Calculated properties

crystal & symmetry & case & method & remark & result \\
\hline
Nb$_{3}$Pd$_{2}$ & I4/mmm & -1.5% biaxial strain in the (001) plane & AM05 & - & average DOS within approximately ±0.2 eV of the Fermi level 0.725 states/eV per atom \\
Zr5TiSn2 & I4/mmm & - & AM05 & - & average DOS within approximately ±0.2 eV of the Fermi level 1.211 states/eV per atom \\
VB$_{2}$ & R-3m & - & LDA & - & average DOS within approximately ±0.2 eV of the Fermi level 0.200 states/eV per atom \\
PdGeSe$_{4}$ & P2/m & - & optPBE-vdW & - & average DOS within approximately ±0.2 eV of the Fermi level 0.208 states/eV per atom \\
Sb$_{4}$GaP$_{4}$As & Imm2 & - & r²SCAN & - & average DOS within approximately ±0.2 eV of the Fermi level 0.309 states/eV per atom \\
Sc$_{2}$C & P-3m1 & -1% biaxial strain in the (0001) plane & MS-PBEl & - & average DOS within approximately ±0.2 eV of the Fermi level 0.750 states/eV per atom; Fermi velocity averaged over the Fermi surface 2.200 10⁵ m/s; elastic strain energy 2.853 meV per atom; average in-plane normal stress (+ tensile, − compressive) -2.316 GPa \\
TiNbMoZn & P4mm & - & r2SCAN+rVV10 & - & average DOS within approximately ±0.2 eV of the Fermi level 0.817 states/eV per atom; Fermi velocity averaged over the Fermi surface 2.926 10⁵ m/s \\
MgCu$_{6}$In & P-6m2 & - & LDA & - & average DOS within approximately ±0.2 eV of the Fermi level 0.308 states/eV per atom \\
Zr2Al & I4/mcm & +3% uniaxial strain along [100] & M11-L & - & average DOS within approximately ±0.2 eV of the Fermi level 1.060 states/eV per atom \\
CoNiGeSi$_{3}$ & R3m & -0.8% uniaxial strain along [0001] & vdW-DF2 & - & average DOS within approximately ±0.2 eV of the Fermi level 0.278 states/eV per atom; elastic strain energy 0.373 meV per atom; axial stress under uniaxial loading (tensile positive) -1.069 GPa \\
Ni3AgN & Pm-3m & +3% biaxial strain in the (001) plane & r²SCAN & - & average DOS within approximately ±0.2 eV of the Fermi level 0.703 states/eV per atom; spin polarization near the Fermi level -54.49 %; largest local spin magnetic moment μ$_{spin}$ 0.454 μ_B; elastic strain energy 18.38 meV per atom; average in-plane normal stress (+ tensile, − compressive) 8.485 GPa \\
Mo3Cu & Pm-3n & on the lattice of Mo3Al & HSE & doubtful: the average over energy may be far from the value at the Fermi level itself, and can even change the other way & average DOS within approximately ±0.2 eV of the Fermi level 0.709 states/eV per atom \\
Sc3N2 & P-3m1 & +1% biaxial strain in the (0001) plane & r²SCAN & - & average DOS within approximately ±0.2 eV of the Fermi level 0.325 states/eV per atom; elastic strain energy 3.196 meV per atom; average in-plane normal stress (+ tensile, − compressive) 3.548 GPa \\
LaRu$_{2}$GeP & I4mm & +2% biaxial strain in the (001) plane & GGA-PBEsol & - & average DOS within approximately ±0.2 eV of the Fermi level 0.419 states/eV per atom; elastic strain energy 12.99 meV per atom; average in-plane normal stress (+ tensile, − compressive) 6.034 GPa \\
Si$_{3}$GeSn$_{2}$ & P3m1 & -1.5% biaxial strain in the (0001) plane & vdW-DF3-opt2 & - & average DOS within approximately ±0.2 eV of the Fermi level 0.028 states/eV per atom; elastic strain energy 5.435 meV per atom; average in-plane normal stress (+ tensile, − compressive) -2.226 GPa \\
RhPt$_{3}$ & P4/mmm & - & SCAN+rVV10 & - & average DOS within approximately ±0.2 eV of the Fermi level 1.607 states/eV per atom; Fermi velocity averaged over the Fermi surface 3.771 10⁵ m/s; energy relative to the Pm-3m phase 3.78 meV per atom \\
YHfGe & P4/nmm & - & r2SCAN+SOC & - & average DOS within approximately ±0.2 eV of the Fermi level 0.658 states/eV per atom \\
AgCuAl3 & I4mm & - & HSE & - & average DOS within approximately ±0.2 eV of the Fermi level 0.317 states/eV per atom \\
PbZn$_{4}$SeTe$_{4}$ & I4/mmm & - & SCAN & - & average DOS within approximately ±0.2 eV of the Fermi level 0.384 states/eV per atom \\
La$_{3}$ScO & Pm-3m & - & GGA-PBEsol & - & average DOS within approximately ±0.2 eV of the Fermi level 0.895 states/eV per atom; polycrystalline shear modulus in the Voigt-Reuss-Hill approximation 33.50 GPa; E$_{Hill}$ 85.12 GPa; elastic tensor component C$_{11}$ 100.8 GPa; elastic tensor component C$_{12}$ 42.29 GPa; elastic tensor component C$_{44}$ 36.65 GPa \\
ScTaP2 & P4/mmm & - & LDA & - & average DOS within approximately ±0.2 eV of the Fermi level 0.503 states/eV per atom; Fermi velocity averaged over the Fermi surface 6.657 10⁵ m/s \\
Mo$_{3}$Cr & Immm & -1% biaxial strain in the (001) plane & GGA-PBEsol & - & average DOS within approximately ±0.2 eV of the Fermi level 0.675 states/eV per atom; Fermi velocity averaged over the Fermi surface 5.988 10⁵ m/s; elastic strain energy 3.955 meV per atom; average in-plane normal stress (+ tensile, − compressive) -4.657 GPa \\
VTaGe4 & C2/m & at 5 GPa & r2SCAN+SOC & - & average DOS within approximately ±0.2 eV of the Fermi level 0.318 states/eV per atom \\
CuInSn & R-3m & - & HSE & - & average DOS within approximately ±0.2 eV of the Fermi level 0.305 states/eV per atom \\
NiCu$_{4}$ & I4/m & -2.4% biaxial strain in the (001) plane & AM05 & - & average DOS within approximately ±0.2 eV of the Fermi level 0.414 states/eV per atom; elastic strain energy 7.625 meV per atom; average in-plane normal stress (+ tensile, − compressive) -5.123 GPa \\
Y$_{3}$As$_{2}$Bi & P-3m1 & +1.6% biaxial strain in the (0001) plane & r²SCAN & - & average DOS within approximately ±0.2 eV of the Fermi level 0.139 states/eV per atom; elastic strain energy 5.437 meV per atom; average in-plane normal stress (+ tensile, − compressive) 1.975 GPa \\
Sr2Mg2Au2Si3Ge & C2 & - & OFR2 & - & average DOS within approximately ±0.2 eV of the Fermi level 0.247 states/eV per atom \\
PdMg5 & P-62m & - & r²SCAN & - & average DOS within approximately ±0.2 eV of the Fermi level 0.356 states/eV per atom; Drude plasma energy ħω_p averaged over directions 6.753 eV; intraband plasma frequency ω$_{p}$ (E ∥ ab) 6.749 eV; Drude plasma energy ħω_p along the c axis 6.762 eV; (ρλ)_avg over directions 10.70 10⁻¹⁶ Ω m²; ab-plane ρ × λ 10.54 10⁻¹⁶ Ω m² \\
Au3Li & Pm-3m & on the lattice of Au3Cu & SCAN & - & average DOS within approximately ±0.2 eV of the Fermi level 0.299 states/eV per atom; Fermi velocity averaged over the Fermi surface 7.281 10⁵ m/s \\
Zr3CuAl3Ge2 & P-62m & - & optB88-vdW & doubtful: the average over energy may be far from the value at the Fermi level itself, and can even change the other way & average DOS within approximately ±0.2 eV of the Fermi level 0.322 states/eV per atom \\
Co$_{2}$NbSi$_{2}$ & I4/mmm & - & r2SCAN+SOC & - & average DOS within approximately ±0.2 eV of the Fermi level 0.441 states/eV per atom \\
Sc$_{2}$ZrMg & Pmm2 & - & HISS & - & average DOS within approximately ±0.2 eV of the Fermi level 0.808 states/eV per atom; Fermi velocity averaged over the Fermi surface 2.676 10⁵ m/s \\